We ran B3LYP-D4/C-PCM with 12 explicit outer waters on the aqueous species Bi(C₅H₇O₂)(H₂O)₆²⁺ (square antiprismatic, singlet, ligand bound by 2 carbonyl O; ligand, in any protonation state: acetylacetonate) and found that its mean bond length from Bi to the ligand's carbonyl O is 2.358 Å, its mean Bi–O(aqua) distance is 2.596 Å, its number of solute–outer water hydrogen bonds with the solute as donor is 11 and its number of H-bonds accepted by the solute from the outer waters is 6.